Computed values

DD-PBE0 on HSE06 geometries gives fluorine incorporated on the oxygen sublattice complexed with scandium incorporated on the hafnium sublattice in ordered Hf0.5Zr0.5O2 in Pc, #7 (polar orthorhombic phase, Hf and Zr in alternate (001) planes, charge -1, spin 1/2, on the O site with 2 Hf and 1 Zr at a mean 2.11 Å, about C1 symmetry, nucleus: Sc with 6 O at 2.11 to 2.34 Å and 1 F at 2.13 Å, part of the defect, 3.97 Å from the atom with the most spin) a net spin on the atom (in its Voronoi cell) of 0.002 electrons.
DD-PBE0 on HSE06 geometries gives substitutional gold complexed with substitutional antimony in elemental silicon-I (charge 0, spin 1, about C3v symmetry, nucleus: Si with 3 Si at 2.31 to 2.35 Å and 1 Au at 2.39 Å, 2.39 Å from the atom with the most spin, mean of 3 alike) (remark: the ground state is unsure) a net spin on the atom (in its Voronoi cell) of 0.238 electrons.
r2SCAN on HSE06 geometries predicts that fluorine incorporated on the oxygen sublattice complexed with a vacant gallium site in monoclinic gallium sesquioxide (charge 0, spin 1, on the Ga site with 4 O at a mean 1.84 Å and the O site with 3 Ga at a mean 1.91 Å, about C1 symmetry, nucleus: F with 2 Ga at 1.95 to 1.97 Å, part of the defect, 7.39 Å from the atom with the most spin) has a net spin on the atom (in its Voronoi cell) of 0.001 electrons.
r2SCAN on HSE06 geometries predicts that iron incorporated on the gallium sublattice complexed with silicon incorporated on the gallium sublattice in hexagonal gallium mononitride (charge +1, spin 5/2, about C1 symmetry, nucleus: Si with 4 N at 1.77 to 1.79 Å, part of the defect, 3.18 Å from the atom with the most spin) has a net spin on the atom (in its Voronoi cell) of 0.011 electrons.
HSE gives nickel incorporated on the silicon sublattice in disilicon dinitride oxide (Si2N2O) in Cmc21, #36 (charge -2, spin 1, about C1 symmetry, nucleus: Ni with 1 O at 1.88 Å and 3 N at 1.93 to 1.96 Å, part of the defect and with the most spin) a net spin on the atom (in its Voronoi cell) of 1.736 electrons, a net s spin on the atom (in its PAW sphere) of 0.007 electrons, a net p spin on the atom (in its PAW sphere) of 0.024 electrons and a net d spin on the atom (in its PAW sphere) of 1.640 electrons.
DD-PBE0 on HSE06 geometries predicts that lutetium incorporated on the hafnium sublattice complexed with niobium incorporated on the hafnium sublattice in m-hafnium(IV) oxide (charge +1, spin 1/2, about C1 symmetry, nucleus: Hf with 7 O at 2.03 to 2.29 Å, 2.14 Å from the atom with the most spin) has a net spin on the atom (in its Voronoi cell) of -0.014 electrons.
PBEsol on HSE06 geometries gives germanium incorporated on the silicon sublattice complexed with phosphorus incorporated on the silicon sublattice in beta-trisilicon tetranitride (charge 0, spin 1/2, about C1 symmetry, nucleus: Si with 4 N at 1.74 Å, 4.52 Å from the atom with the most spin) (remark: this charge is never the stable one) a net spin on the atom (in its Voronoi cell) of 0.005 electrons.
DD-PBE0 on HSE06 geometries gives manganese incorporated on the hafnium sublattice in hafnon (hafnium(IV) silicate) (charge -1, spin 2, about C2v symmetry, nucleus: Si with 4 O at 1.63 to 1.64 Å, 3.62 Å from the atom with the most spin, mean of 2 alike) a net spin on the atom (in its Voronoi cell) of 0.003 electrons.